DFT results

hexagonal Ti6CoSe2 (P-62m)
functional: r2SCAN
interband ε2 (0.5 eV): 59
interband ε2 (0.75 eV): 54
interband ε2 (1 eV): 37
interband ε2 (1.25 eV): 44
interband ε2 (1.5 eV): 32
interband ε2 (2 eV): 23